ωB97M-V//ωB97X-D3(BJ) predicts that the O2CH⁺ (isomerized) + Sn + 2e⁻ channel in electron-impact ionization of gas-phase Sn(O2CH) (remark: not checked against measurements; an atom's spin-orbit lowering may be too small) has a thermochemical onset at 0 K of 11.59 eV. CCSD(T)//ωB97X-D3(BJ) gives the gas-phase dissociative ionization e⁻ + Si(allyl)Me3 → SiMe3 + allyl⁺ + 2 e⁻ (remark: not checked against measurements) a thermochemical onset at 0 K of 11.40 eV. PBE0-D3(BJ)//ωB97X-D3(BJ) predicts that the gas-phase dissociative electron attachment e⁻ + SnMe3(tBu) → SnMe2(tBu) + CH3⁻ (remark: not checked against measurements) has a thermochemical onset at 0 K of 2.95 eV. B2GP-PLYP-D3(BJ)//ωB97X-D3(BJ) predicts that the process TeBr(g) + e⁻ → Te(g) + Br⁺(g) + 2e⁻ (remark: not checked against measurements) has a thermochemical onset at 0 K of 13.85 eV. r2SCAN-D4//ωB97X-D3(BJ) predicts that the gas-phase ion-pair formation e⁻ + Zr(MeCp)(OMe) → Zr(MeCp)⁺ + OCH3⁻ + e⁻ (remark: not checked against measurements) has a thermochemical onset at 0 K of 8.95 eV. ωB97M-V//ωB97X-D3(BJ) predicts that the gas-phase electron-impact dissociative ionization AgI + e⁻ → Ag⁺ + I + 2e⁻ (remark: not checked against measurements; includes a large, rough spin-orbit shift) has a thermochemical onset at 0 K of 9.72 eV. r2SCAN-D4//ωB97X-D3(BJ) gives the gas-phase dissociative ionization e⁻ + SbMe2(NHMe) → SbMe2⁺ + NHMe + 2 e⁻ (remark: not checked against measurements) a thermochemical onset at 0 K of 9.87 eV. r2SCAN-D4//ωB97X-D3(BJ) predicts that the gas-phase ion-pair formation e⁻ + CoCp(C2H4)2 → Co(C2H4)2⁺ + Cp⁻ + e⁻ (remark: not checked against measurements) has a thermochemical onset at 0 K of 7.57 eV. CCSD(T)//ωB97X-D3(BJ) predicts that electron-impact cracking of SiCl(NH2)3 gas to SiCl(NH2)2⁺ + NH2 + 2e⁻ (remark: not checked against measurements) has a thermochemical onset at 0 K of 10.96 eV. B2GP-PLYP-D3(BJ)//ωB97X-D3(BJ) predicts that the gas-phase dissociative electron attachment e⁻ + Hf(NMe2)2(OiPr) → Hf(NMe2)(OiPr) + NMe2⁻ (remark: not checked against measurements) has a thermochemical onset at 0 K of 3.29 eV. B2GP-PLYP-D3(BJ)//ωB97X-D3(BJ) gives dissociative ionization of gas-phase SbH2Cl by electron impact to give SbH2⁺ + Cl + 2e⁻ (remark: not checked against measurements) a thermochemical onset at 0 K of 11.77 eV. PBE0-D3(BJ)//ωB97X-D3(BJ) predicts that the gas-phase dissociative electron attachment e⁻ + ZrCl2(NMe2) → ZrCl(NMe2)⁻ + Cl (remark: not checked against measurements) has a thermochemical onset at 0 K of 4.67 eV. CCSD(T)//ωB97X-D3(BJ) predicts that dissociative electron capture by gaseous FeOBr2 to give FeOBr⁻ and atomic bromine (remark: not checked against measurements; some of this molecule's thresholds have a large triples correction) has a thermochemical onset at 0 K of -0.76 eV. r2SCAN-D4//ωB97X-D3(BJ) predicts that the gas-phase dissociative ionization e⁻ + SnH3(OiPr) → SnH2(OiPr)⁺ + H + 2 e⁻ (remark: not checked against measurements) has a thermochemical onset at 0 K of 10.19 eV. r2SCAN-D4//ωB97X-D3(BJ) gives the gas-phase dissociative ionization e⁻ + HfCpBr3 → HfCpBr2 + Br⁺ + 2 e⁻ (remark: not checked against measurements) a thermochemical onset at 0 K of 16.16 eV. CCSD(T)//ωB97X-D3(BJ) gives dissociative electron capture by gaseous Sn(O)H to give SnH + O⁻ (remark: not checked against measurements) a thermochemical onset at 0 K of 2.16 eV. PBE0-D3(BJ)//ωB97X-D3(BJ) gives the gas-phase dissociative electron attachment e⁻ + Zr(NMe2)2(OH) → Zr(NMe2)(OH)⁻ + NMe2 (remark: not checked against measurements) a thermochemical onset at 0 K of 3.47 eV. ωB97M-V//ωB97X-D3(BJ) predicts that dissociative electron capture by gaseous RhFCl to give RhF⁻ and atomic chlorine (remark: not checked against measurements; a ground state's spin is unsure) has a thermochemical onset at 0 K of 2.34 eV. r2SCAN-D4//ωB97X-D3(BJ) predicts that dissociative electron capture by gaseous TaClBr4 to give TaClBr3⁻ and atomic bromine (remark: not checked against measurements) has a thermochemical onset at 0 K of 1.12 eV. r2SCAN-D4//ωB97X-D3(BJ) predicts that the gas-phase dissociative ionization e⁻ + SnMe3(GeH3) → SnMe2(GeH3) + CH3⁺ + 2 e⁻ (remark: not checked against measurements) has a thermochemical onset at 0 K of 12.77 eV. CCSD(T)//ωB97X-D3(BJ) gives dissociative electron capture by gaseous V(O)H3 to give VH3 + O⁻ (remark: not checked against measurements; some of this molecule's thresholds have a large triples correction) a thermochemical onset at 0 K of 5.25 eV. B2GP-PLYP-D3(BJ)//ωB97X-D3(BJ) gives the gas-phase dissociative electron attachment e⁻ + SnMe3Ph → SnMe2Ph⁻ + CH3 (remark: not checked against measurements) a thermochemical onset at 0 K of 1.07 eV. r2SCAN-D4//ωB97X-D3(BJ) predicts that dissociative ionization of gaseous MoHF into MoH + F⁺ + 2 e⁻ by electron impact (remark: not checked against measurements) has a thermochemical onset at 0 K of 22.58 eV. B2GP-PLYP-D3(BJ)//ωB97X-D3(BJ) gives the gas-phase dissociative electron attachment e⁻ + ZnMe(vinyl) → Zn(vinyl) + CH3⁻ (remark: not checked against measurements) a thermochemical onset at 0 K of 3.17 eV. B2GP-PLYP-D3(BJ)//ωB97X-D3(BJ) gives dissociative electron capture by gaseous OCH3 to give HCHO + H⁻ (parent molecule: methoxy radical) (remark: not checked against measurements) a thermochemical onset at 0 K of 0.34 eV. ωB97M-V//ωB97X-D3(BJ) gives the gas-phase ion-pair formation e⁻ + BCl2(StBu) → BCl2⁻ + StBu⁺ (rearranged) + e⁻ (remark: not checked against measurements) a thermochemical onset at 0 K of 9.35 eV. B2GP-PLYP-D3(BJ)//ωB97X-D3(BJ) predicts that dissociative electron ionization of gaseous SnH2(CO) to SnH2⁺ (as an ion–neutral complex), CO and 2 electrons (remark: not checked against measurements) has a thermochemical onset at 0 K of 8.07 eV. ωB97M-V//ωB97X-D3(BJ) predicts that the gas-phase ion-pair formation e⁻ + Zn(NEtMe) → Zn⁺ + NEtMe⁻ + e⁻ (remark: not checked against measurements) has a thermochemical onset at 0 K of 9.21 eV. r2SCAN-D4//ωB97X-D3(BJ) gives the gas-phase dissociative electron attachment e⁻ + TeMeCl → TeMe + Cl⁻ (remark: not checked against measurements) a thermochemical onset at 0 K of -0.94 eV. PBE0-D3(BJ)//ωB97X-D3(BJ) predicts that the gas-phase dissociative ionization e⁻ + Zn(OH)(hfac) → Zn(OH) + hfac⁺ (rearranged) + 2 e⁻ (hfac: hexafluoroacetylacetonato) (remark: not checked against measurements) has a thermochemical onset at 0 K of 14.23 eV. CCSD(T)//ωB97X-D3(BJ) predicts that dissociative electron capture by gaseous RuOCl2 to give RuCl2 + O⁻ (remark: not checked against measurements; some of this molecule's thresholds have a large triples correction; a ground state's spin is unsure; spin-contaminated) has a thermochemical onset at 0 K of 2.98 eV. ωB97M-V//ωB97X-D3(BJ) predicts that the gas-phase dissociative ionization e⁻ + Se2 → Se⁺ + Se + 2 e⁻ (parent molecule: diselenium) (remark: not checked against measurements) has a thermochemical onset at 0 K of 12.86 eV.